1. HfO2 (Pca21), Si on Hf's site next to Ti on Hf's site, charge -1, C1 symmetry: DFT (r2SCAN) average Si–O bond length (3 bonds of the defect Si, 96-site supercell, single k-point) 1.781 angstrom, net spin magnetic moment 1 μB
2. aluminum-doped rocksalt Zn0.67Mg0.33O, dopant site fraction 12.5%, compensating cation-vacancy site fraction 6.25%, fully relaxed, single Zn23Mg16Al6O48 SQS: HSE06 on r2SCAN+rVV10 geometries (remark: this method missed its lab check) calculated band gap Eg (counting any defect levels) 3.9 eV
3. hydroxylated α-cristobalite SiO2(101) (single silanols, 4.9 OH/nm²), reaction O-W(NtBu)2(NMe2)* + NH2 → O-W(NtBu)2(NMeCH2)* + NH3 (hydrogen abstraction by a radical; following O-H* + W(NtBu)2(NMe2)2 → O-W(NtBu)2(NMe2)* + HNMe2; the grafted W is bonded to one O of the surface), simulation cell of area 1.63 nm²: transition-state theory on r2SCAN+rVV10 (remark: not checked against measurements; depends by tenths of an eV on whether the radical is hydrogen-bonded; depends on whether the radical takes a hydrogen bond) base-10 logarithm of the forward reaction rate (s⁻¹ per vacant site) for the gaseous reactant at 1 Torr and 100 °C 4.2, base-10 logarithm of the forward reaction rate (s⁻¹ per vacant site) for the gaseous reactant at 1 Torr and 200 °C 4.1, base-10 logarithm of the forward reaction rate (s⁻¹ per vacant site) for the gaseous reactant at 1 Torr and 300 °C 4.1, base-10 logarithm of the forward reaction rate (s⁻¹ per vacant site) for the gaseous reactant at 1 Torr and 400 °C 4.0, log10 of the rate constant (s⁻¹) for reaction from the adsorbed state at 100 °C 10.8, log10 of the rate constant (s⁻¹) for reaction from the adsorbed state at 200 °C 11.1
4. thermal ALD of Ni2Al3 on Al-terminated Ni2Al3(10-11) from Ni(acac)2, then Al(CH3CH(CH2)CH3)3, doses: 10 Pa for 2 s then 100 Pa for 10 s, with 5 s purges, acac: acetylacetonate: a mean-field microkinetic model on rev-vdW-DF2 (worse than guessing on published processes) (remark: this model missed its lab check; the precursor already loosens a ligand as it lands; the model has no sink for the precursor's carbon, so any that stays limits growth; no growth of Ni2Al3, with solid Al2O3 favoured; that may be false, as this functional puts deposition too far uphill; the co-reactant alone keeps depositing its own metal) net Al growth per cycle at 100 °C 0.00 atoms/nm², net Ni growth per cycle at 100 °C 0.00 atoms/nm²